First-principles data

Crystal & Space group & Functional & Remark & Result \\
\hline
Sc2TcO5 (scandium technetium oxide) & C2/c & r2SCAN & - & largest atomic moment 1.59 μB; magnetisation 0.00 T; lead of parallel spins over the best other order -144 meV per magnetic atom \\
Au2RuO5 & Pnnm & r2SCAN & - & largest atomic moment 0.63 μB; magnetisation 0.00 T; lead of parallel spins over the best other order -75 meV per magnetic atom \\
ZnSc2CrO6 (zinc scandium chromium oxide) & Pmc2_1 & r2SCAN+U & the magnetic order is undecided & largest atomic moment 1.64 μB; magnetisation 0.21 T; lead of parallel spins over the best other order 0.0 meV per magnetic atom \\
HfMnSn2 intermetallic & C2/m & r2SCAN & the magnetic order is undecided & largest atomic moment 3.77 μB; magnetisation 0.04 T; size of the spin polarisation at Fermi level 8 %; lead of parallel spins over the best other order -1 meV per magnetic atom \\
Mn3AlAs3 (manganese aluminum arsenide) & P4_2/mnm & r2SCAN+rVV10 & - & largest atomic moment 3.93 μB; magnetisation 0.00 T; lead of parallel spins over the best other order -387.9 meV per magnetic atom \\
GdBrCl & R3m & r2SCAN+rVV10 & the magnetic order is undecided & largest atomic moment 7.30 μB; magnetisation 1.12 T; lead of parallel spins over the best other order 0.0 meV per magnetic atom \\
MoCoPt2 intermetallic & P2_1/m & r2SCAN & - & largest atomic moment 1.81 μB; magnetisation 0.00 T; size of the spin polarisation at Fermi level 0.00 %; lead of parallel spins over the best other order -51 meV per magnetic atom \\
MnAlF7 (manganese aluminum fluoride) & C2 & r2SCAN+U & the magnetic order is undecided & largest atomic moment 2.37 μB; magnetisation 0.36 T; lead of parallel spins over the best other order 0.0 meV per magnetic atom \\
BaYNiO4 & Pmmm & r2SCAN+U & the magnetic order is undecided & largest atomic moment 1.44 μB; magnetisation 0.13 T; size of the spin polarisation at Fermi level 100 %; lead of parallel spins over the best other order 1 meV per magnetic atom \\
La2Ni2Se5 (lanthanum nickel selenide) & Cmc2_1 & r2SCAN+rVV10 & - & largest atomic moment 1.32 μB; magnetisation 0.00 T; lead of parallel spins over the best other order -36 meV per magnetic atom \\
SrMn2Ge (strontium manganese germanide) & P4/nmm & r2SCAN & - & largest atomic moment 4.03 μB; magnetisation 0.06 T; size of the spin polarisation at Fermi level 0.00 %; lead of parallel spins over the best other order -254 meV per magnetic atom \\
NaLaFe2O6 & R32 & r2SCAN & - & largest atomic moment 3.09 μB; magnetisation 0.82 T; size of the spin polarisation at Fermi level 2 %; lead of parallel spins over the best other order 4.6 meV per magnetic atom \\
ZrMn2Fe6 intermetallic & I4_1/amd & r2SCAN & - & largest atomic moment 3.69 μB; magnetisation 1.96 T; size of the spin polarisation at Fermi level 45 %; lead of parallel spins over the best other order 23 meV per magnetic atom \\
La3O4 & P-3m1 & r2SCAN & - & largest atomic moment 0.13 μB; magnetisation 0.01 T; size of the spin polarisation at Fermi level 26 % \\
ZrMnSn & P4/nmm & r2SCAN & - & largest atomic moment 3.84 μB; magnetisation 0.67 T; size of the spin polarisation at Fermi level 17 %; lead of parallel spins over the best other order 8.6 meV per magnetic atom \\
CrZr2AsSe4 & P3m1 & r2SCAN+rVV10 & - & largest atomic moment 2.87 μB; magnetisation 0.01 T; size of the spin polarisation at Fermi level 2 %; lead of parallel spins over the best other order -45 meV per magnetic atom \\